Compound & Space group & Case & Functional & Calculated band gap E_g [eV] \\
\hline
delta-oxovanadium(V) phosphate & - & +1% [001] uniaxial strain & DD-r2SCANH & 4.5 \\
GaHg2AgTe4 & I-42m & - & PBEsol+D3(BJ) & 0.0 \\